Calculated properties

Q: What does PET-OMAD-S (machine-learned potential) give for Na3AgLi4S4 (P-43m)?
A: The Hill-averaged shear modulus G_H is 9.91 GPa, the Young's modulus (Voigt–Reuss–Hill average) is 27.24 GPa, the highest Gamma-point phonon wavenumber of the calculated cell is 347.9 cm-1, the mixing enthalpy with respect to F-43m NaLiS and F-43m AgLiS is 5.387 meV/atom, the VRH Poisson's ratio is 0.374 and the polycrystalline P-wave velocity is 4.472 km s⁻¹.